Q: What does r2SCAN+rVV10//rev-vdW-DF2 give for Ta(NH2)(HF)F3(ads) on nitrogen-terminated ε-TaN(10-11) (remark: the same calculation in rev-vdW-DF2 missed its lab check)?
A: The formation energy w.r.t. Ta(s) + HF(g) + NH3(g) + H2(g) is -8.35 eV.

Q: What does RPBE//rev-vdW-DF2 give for adsorbed cyclo[C(CH(CH3)2)CHCHC(CH2)CHCH] on the Ru(0001) surface (remark: the same calculation in rev-vdW-DF2 missed its lab check)?
A: The E_f (vs. CH4(g), H2(g)) is 9.84 eV.

Task: estimate the r2SCAN+rVV10//rev-vdW-DF2 result for SiBr2I on Si-terminated TaSi2(10-12) (remark: the same calculation in rev-vdW-DF2 missed its lab check; some starts fell apart, so it may be short-lived).
Answer: E_f (vs. HBr(g), SiH4(g), HI(g), H2(g)) -3.55 eV

Task: estimate the r2SCAN+rVV10//rev-vdW-DF2 result for atomic N adsorbate/IrAl(110) (mixed Al/Ir termination) (remark: the same calculation in rev-vdW-DF2 missed its lab check).
Answer: E_f (vs. NH3(g), H2(g)) 0.96 eV

Task: estimate the r²SCAN result for a V_O filled by one H in amorphous In-Ga-O, In:Ga = 1:5 (site mean, EF set to the CBM, μ values = ½E(O2) and ½E(H2)) (remark: a learned potential made the glass; not checked against measurements).
Answer: defect formation energy E^f[X^q] for q = +1 3.72 eV

Task: estimate the optB88-vdW//rev-vdW-DF2 result for Al(C2H5)(EtCp) adsorbed on Al-terminated RuAl(100) (remark: the same calculation in rev-vdW-DF2 missed its lab check).
Answer: formation energy, ΔE_form, using solid Al, CH4 gas and H2 gas as references 7.02 eV

Task: estimate the r²SCAN result for a surface monovacancy on (110)-oriented bcc Mo (unreconstructed surface, larger 126-site supercell) (remark: not checked against measurements).
Answer: formation energy relative to the bulk 1.55 eV

Task: estimate the rev-vdW-DF2 result for the cyclic adsorbate cyclo[C(CH3)CHC(CH3)OSiO] on a Rh(111) slab (remark: this method missed its lab check).
Answer: E_f (vs. CH4(g), H2O(g), SiH4(g), H2(g)) 2.20 eV

Task: estimate the rev-vdW-DF2 result for atomic H adsorbed on Al-terminated θ-CuAl2(001) precovered with 10.9 F per nm² (1.46 nm² of surface per periodic cell) (remark: this method missed its lab check on clean surfaces; the surface itself rearranges; the layer has a lower arrangement that the search missed; the search may have missed a lower arrangement of the layer; may include a further rebuilding of the surface).
Answer: formation energy with H2(g) as the reference state -0.16 eV and change in adsorption energy relative to the clean surface (positive = weaker binding) -0.06 eV

Task: estimate the r²SCAN result for fluorine substituting for oxygen in amorphous InGaZnO4 with a low density of 4.75 g/cm³ (O site originally coordinated by three In at 2.11, 2.14 and 2.26 Å, Fermi level at the CBM, relative to ½F2 and ½O2) (remark: a learned potential made the glass; not checked against measurements; one site in one model).
Answer: defect formation energy E^f[X^q] for q = +1 -1.36 eV and defect formation energy E^f[X^q] for q = -1 -0.55 eV

Q: What does optB88-vdW//rev-vdW-DF2 give for SiBrI* on Si-terminated t-WSi2(112) (remark: the same calculation in rev-vdW-DF2 missed its lab check)?
A: The E_f (vs. HBr(g), SiH4(g), HI(g), H2(g)) is -2.54 eV.

Task: estimate the optB88-vdW//rev-vdW-DF2 result for AlH2Cp adsorbed on Al/Sc-terminated Al3Sc(111) (remark: the same calculation in rev-vdW-DF2 missed its lab check; some starts fell apart, so it may be short-lived).
Answer: formation energy (against AlH2Cp(g)) -1.77 eV and formation energy, ΔE_form, using solid Al, CH4 gas and H2 gas as references 4.64 eV

Q: What does r2SCAN+rVV10//rev-vdW-DF2 give for SiH(CH3)2 adsorbed on the Co(0001) surface (remark: the same calculation in rev-vdW-DF2 missed its lab check)?
A: The formation energy taking CH4(g), SiH4(g) and H2(g) as reference states is -1.02 eV.

Q: What does r2SCAN+rVV10//rev-vdW-DF2 give for CNH2/RuSi(110) (CsCl-type, Ru/Si-terminated) (remark: the same calculation in rev-vdW-DF2 missed its lab check)?
A: The formation energy taking CH4(g), NH3(g) and H2(g) as reference states is 1.63 eV.

Task: estimate the rev-vdW-DF2 result for star-C4 adsorbed on Si-terminated C54-TiSi2(111) (star-C4: three bare carbon atoms around a fourth) (remark: this method missed its lab check).
Answer: E_f (vs. CH4(g), H2(g)) 6.53 eV

Task: estimate the r²SCAN result for an interstitial O2 molecule in amorphous In-Ga-Zn oxide (In:Ga:Zn = 1:3:2) (mean over sites beside voids, Fermi level at the conduction band minimum, against O2 gas) (remark: a learned potential made the glass; not checked against measurements, and a related check on crystals missed; without dispersion).
Answer: defect formation energy E^f[X^q] for q = 0 0.62 eV, defect formation energy E^f[X^q] for q = -1 0.11 eV and defect formation energy E^f[X^q] for q = -2 -0.38 eV

Q: What does RPBE//rev-vdW-DF2 give for CCHCH(O)CH2CC adsorbed on W(110) (remark: the same calculation in rev-vdW-DF2 missed its lab check)?
A: The formation energy taking CH4(g), H2O(g) and H2(g) as reference states is 5.67 eV.

Task: estimate the r2SCAN+rVV10//rev-vdW-DF2 result for the cyclic adsorbate cyclo[C(CH3)N(CH3)SiN(CH3)] on an Ir(111) slab (remark: the same calculation in rev-vdW-DF2 missed its lab check).
Answer: E_f (vs. CH4(g), NH3(g), SiH4(g), H2(g)) 1.73 eV

Q: What does r2SCAN+rVV10//rev-vdW-DF2 give for a C2 surface species on tetragonal MoSi2(110) with Mo and Si in the outermost layer (remark: the same calculation in rev-vdW-DF2 missed its lab check)?
A: The E_f (vs. CH4(g), H2(g)) is 3.39 eV.

Q: What does r2SCAN+rVV10//rev-vdW-DF2 give for CoH(PF3)2 on Si-terminated CoSi2(111) (remark: the same calculation in rev-vdW-DF2 missed its lab check)?
A: The formation energy w.r.t. Co(s) + HF(g) + PH3(g) + H2(g) is -5.95 eV.

Q: What does rev-vdW-DF2 give for Mo((CH3)3CN)(NH3) adsorbed on Mo/N-terminated β-Mo2N(001) (remark: this method missed its lab check)?
A: The formation energy w.r.t. Mo(s) + CH4(g) + NH3(g) + H2(g) is 1.85 eV.

Q: What does rev-vdW-DF2 give for CH3CH(CH3)NC(CH3)NC(CH2)CH2 adsorbed on the Cu(111) surface (remark: this method missed its lab check)?
A: The formation energy taking CH4(g), NH3(g) and H2(g) as reference states is 7.44 eV.

Q: What does rev-vdW-DF2 give for adsorbed CH3CCHCCH2 on Co/Si-terminated CoSi(100) (remark: this method missed its lab check)?
A: The E_f (vs. CH4(g), H2(g)) is 4.45 eV.

Q: What does HISS give for a-In-Ga-Zn-O (In:Ga:Zn = 3:1:2) containing an F_i defect (site where it relaxes to a fluoride ion in the -1 charge state, F coordinated to two Zn (2.02, 2.07 Å) and one In (2.31 Å), Fermi level at the CBM, referenced to ½F2) (remark: a learned potential made the glass; not checked against measurements; one site in one model)?
A: The defect formation energy E^f[X^q] for q = -1 is -3.55 eV.